First-principles data

HSE06 predicts that interstitial La in anatase TiO2 [I41/amd] (in the lowest form on its migration path) (remark: a rival form or path lies close; not checked against measurements) has a lowest eigenvalue of the elastic dipole tensor in charge state +3, with the Fermi level at the VBM (positive for lattice expansion) of 42.8 eV, an intermediate principal double-force moment of the defect (elastic dipole, positive = expansive), charge +3, Fermi level at the top of the valence band of 55.2 eV and a largest eigenvalue of the defect force-dipole tensor at charge +3, with the Fermi level at the valence band edge (positive when the defect expands the lattice) of 58.3 eV.

binary-encounter-Bethe (BEB) theory on G0W0 levels//ωB97X-D3(BJ) predicts that gaseous MoOBr3 (name: tribromooxomolybdenum) (remark: not checked against measurements) has a rate coefficient for ionization by electron impact (Maxwell–Boltzmann distribution, k_BT_e = 2 eV) of 5.2e-16 m³/s, a rate coefficient for ionization by electron impact (Maxwell–Boltzmann distribution, k_BT_e = 3 eV) of 4.4e-15 m³/s, a rate coefficient for ionization by electron impact (Maxwell–Boltzmann distribution, k_BT_e = 5 eV) of 2.8e-14 m³/s and a rate coefficient for ionization by electron impact (Maxwell–Boltzmann distribution, k_BT_e = 10 eV) of 1.4e-13 m³/s.

r²SCAN predicts that an O atom (bonded to 4 Zn; 3.34 Å from the defect) at an O vacancy with one H 2.2 Å away (charge -1; as H on metal; the missing O was bonded to 2 In and 1 Zn; the metals nearest to the vacant site are Zn at 1.7 Å, In at 1.7 Å, In at 1.9 Å, Zn at 3.1 Å and Zn at 3.5 Å) in indium zinc oxide (amorphous, 1 In per 1 Zn) (remark: not checked against measurements; a learned potential made the glass; it may ionize in a larger cell; metals trap two of the electrons, and in HSE06 such forms are almost never as stable as charge +1; without the cell's charged background, about 0.2 eV higher per unit of positive charge; with the core hole its sign may differ) has an initial-state oxygen 1s core-electron binding energy minus its mean value in the film without defects of 0.20 eV and an initial-state O 1s core-level shift (CLS) from the same atom's binding energy in the pristine structure of -0.05 eV.

HSE06 predicts that the Re_In defect in zinc-blende InP (total magnetic moment 1 μB for q = +1 and 0 μB for q = 0) has a configuration coordinate displacement ΔQ for the +1/0 transition of 1.36 amu^½ Å and a max. atomic displacement, +1/0 of 0.04 Å.

HSE06 on r²SCAN geometries gives O_C at the perfect screw dislocation in SiC [F-43m] (Burgers vector 1/2⟨110⟩, line along ⟨110⟩, core structure: glide set, reconstructed with a double period, one defect per 12.3 Å of line) (remark: the same calculation in r2SCAN missed its lab check in Si) a segregation energy to the dislocation for charge state +2, sign chosen so that positive means attraction of 1.87 eV, a segregation energy to the dislocation for charge state +1, sign chosen so that positive means attraction of 2.64 eV and a segregation energy to the dislocation for charge state 0, sign chosen so that positive means attraction of 3.23 eV.

r²SCAN predicts that Ce on Ga's site in GaAl3P4 [P-43m] (an ordered alloy) has an unpaired electron count at charge +1 of 0.0, an unpaired electron count at charge 0 of 1 and an on-site magnetic moment of Ce in the 0 charge state, integrated over the PAW sphere of 0.94 μ_B.

TASK gives oxygen interstitial near the heterointerface of an amorphous La2O3 film on amorphous SiO2 (z = 5.3 Å into a-La2O3 (z = 0 at interface 1), bonding neighbors: q = +2, 3 La + 1 O, and q = -2, 4 La) (remark: one site in one model; shallow levels aren't counted; includes a wider rearrangement of the stack; the defect moves or rebonds away from this site) a preferred charge state for a Fermi level at the valence band top of amorphous La2O3 of 2 e and an equilibrium charge state at EF = EC in a-La2O3 of -2 e.

r²SCAN+rVV10 predicts that the reaction SiH(NMe2)3 → SiH(NMe2)2* + NMe2* (dissociative adsorption) on uncovered (10-10) face of ZnO in the wurtzite structure (periodic surface cell, 1.34 nm²) (remark: not checked against measurements) has a binding energy before reaction (negative if bound) of -2.46 eV, an overall reaction energy, from the separated reactants to the product of -2.13 eV and a product energy referenced to the separated reactants, at the energetically preferred site found of -2.66 eV.

r²SCAN+rVV10 gives the band of the wag of CH2 bonded to C and Ru (the lower in wavenumber of 2 such; one mode per cell) at the reacting site after the step Ru(dmbd)(CO)3 → Ru(dmbd)(CO)2* + CO (dmbd = 2,3-dimethylbutadiene) on β-Si3N4(0001) with 6.0 NH2 and 6.0 NH per nm² (1.5 nm² cell) (remark: not checked against measurements; the product may have lower forms) a per-cell infrared absorption intensity for light polarized normal to the surface of 2.5 km/mol.

r²SCAN gives AlAs [F-43m] (in shear on (111) along [-1-12], other stresses relaxed) a shear stress (true) at 1.4% applied shear strain of 0.52 GPa, a shear stress (true) at 3.5% applied shear strain of 1.35 GPa, a shear stress (true) at 7% applied shear strain of 2.82 GPa, a shear stress (true) at 10.5% applied shear strain of 4.41 GPa, a shear stress (true) at 14% applied shear strain of 6.07 GPa and a shear stress (true) at 17.5% applied shear strain of 7.74 GPa.

PBEsol predicts that Se diffusion in bulk Rh (remark: the same calculation in r2SCAN missed its lab check) has an activation energy for diffusion (including any defect formation energy) of 3.03 eV.

r²SCAN + T-matrix and Boltzmann transport predicts that the P_i defect in MgO [Fm-3m] (1E20 defects/cc, defect charge -1, free-carrier scattering off) (remark: this method missed its lab check on dopants that give free carriers; the defect's scattering is probably a little low) has a relative reduction in κph (300 K) of 42 % and a Δ(1/κ) at 300 K of 14 m K/kW.

transition-state theory on r²SCAN+rVV10 with PBEsol's prefactor gives a single Ta adatom at a close-packed step on vicinal V(110) (remark: this method missed its lab check on barriers; the adatom is metastable, as it's lower once it enters or rearranges the surface; the program warned about an electronic state) a hopping rate per path along the step edge, at its foot, at 25 °C of 960000 s⁻¹, a hopping rate per path along the step edge, at its foot, at 100 °C of 1.8e+07 s⁻¹, a hopping rate per path along the step edge, at its foot, at 250 °C of 4.8e+08 s⁻¹ and a hopping rate per path along the step edge, at its foot, at 400 °C of 3e+09 s⁻¹.

r²SCAN with HSE06 band edges predicts that the Mn_Zr defect in ordered PbZr0.5Ti0.5O3 [R3m] (remark: less sure for a partly filled d or f shell; the host's gap is unsure; this method missed its lab check) has an acceptor ionization energy (0/-) of 1.97 eV, a (0/-) thermodynamic transition level below the conduction band edge of 1.91 eV, a (-/2-) thermodynamic transition level above the valence band edge of 2.21 eV and a (-/2-) thermodynamic transition level below the conduction band edge of 1.66 eV.

optB88-vdW//rev-vdW-DF2 gives the reaction NiCp(NO)* → Ni(cyclo[CCHCHCHCH])(NO)* + H* on Al/Ni-terminated NiAl(110) precovered with 2.1 CH3CH(CH2)CH3 per nm² (cell cross-section 0.94 nm^2) (remark: the same calculation in rev-vdW-DF2 missed its lab check on clean surfaces' barriers) an ETS − EIS, with the adsorbed reactant as initial state of 1.79 eV, an ETS − E(gas-phase reactant) of -0.68 eV and a transition-state energy relative to that on the clean surface, both referenced to the gas phase of -0.11 eV.

RPBE//rev-vdW-DF2 gives the decomposition of TaCl5* to TaCl4* + Cl* over aluminum-terminated Al3Ta(110) with preadsorbed iodine (4.3 atoms/nm²) (cell cross-section 1.4 nm^2) (remark: this method puts whole depositions too far uphill; the layer rearranges into a higher form than its reference, and a lower one may exist; an adsorbed state may be short-lived) a surface reaction energy ΔE, each adsorbate in its own cell of 1.19 eV.